When CuH (P6<sub>3</sub>mc) is calculated with Boltzmann transport at a constant relaxation time (r2SCAN's bands fitted to HSE06's, with spin-orbit coupling), the peak power factor with electrons at 600 K for 10 fs is 25.7 μW/(cm K²), the peak power factor with electrons at 600 K for 10 fs along the best axis is 63.6 μW/(cm K²), the peak power factor with holes at 600 K for 10 fs is 63.0 μW/(cm K²), the peak power factor with holes at 600 K for 10 fs along the best axis is 86.4 μW/(cm K²), the conductivity mass with 10²¹ electrons per cm³ at 600 K is 0.35 mₑ and the Seebeck coefficient with 10²¹ electrons per cm³ at 600 K from the bands alone is -54 μV/K. We ran a relaxation time of 10 fs in r2SCAN on AuKTe (Cmcm) (temperature: 600, doping: 20) and found that its peak power factor with electrons at 600 K for 10 fs is 14.9 μW/(cm K²) and its peak power factor with holes at 600 K for 10 fs is 51.1 μW/(cm K²). We ran a relaxation time of 10 fs in r2SCAN with spin-orbit coupling on KNbCl6 (F-43m) (temperature: 600, doping: 21) and found that its peak power factor with electrons at 600 K for 10 fs is 34.8 μW/(cm K²) and its peak power factor with holes at 600 K for 10 fs is 44.1 μW/(cm K²). When Pd<sub>3</sub>Tl<sub>2</sub>S<sub>4</sub> (Fmmm) is calculated with Boltzmann transport at a constant relaxation time (r2SCAN's bands fitted to HSE06's, with spin-orbit coupling), the peak power factor with electrons at 600 K for 10 fs is 44.0 μW/(cm K²), the peak power factor with electrons at 600 K for 10 fs along the best axis is 67.7 μW/(cm K²), the peak power factor with holes at 600 K for 10 fs is 15.7 μW/(cm K²), the peak power factor with holes at 600 K for 10 fs along the best axis is 20.3 μW/(cm K²), the conductivity mass with 10²¹ electrons per cm³ at 600 K is 0.44 mₑ and the Seebeck coefficient with 10²¹ electrons per cm³ at 600 K from the bands alone is -77 μV/K. When CdNaSb (Pnma) (temperature: 600, doping: 20) is calculated with a relaxation time of 10 fs in r2SCAN with spin-orbit coupling, the peak power factor with electrons at 600 K for 10 fs is 17.8 μW/(cm K²) and the peak power factor with holes at 600 K for 10 fs is 13.2 μW/(cm K²).